Formula  Symmetry  System  Method  Remark  Formation enthalpy [eV]
ordered Sn0.5Ge0.4375Si0.0625  P3m1  neutral antisite Si on the Ge sublattice (site 6 of 7), 48-atom cell, chemical potentials of the pure elements  DFT-PBEsol  -  0.22
Pd1 Si2 Y3 Zn3  P31m  neutral antisite Zn on the Si sublattice, 27-atom cell, chemical potentials of the pure elements  DFT (LDA)  doubtful: it includes the strain energy of another functional's geometry  1.05
Mg1 N1 Zr6  P-1  neutral Zr self-interstitial, 24-atom cell, chemical potentials of the pure elements  PET-OMat-S (machine-learned potential)  -  2.05
Fe1 Ni5 Pd2  Pbam  neutral Fe vacancy, 32-atom cell, chemical potentials of the pure elements  DFT-HSE06  doubtful: it includes the strain energy of another functional's geometry  1.05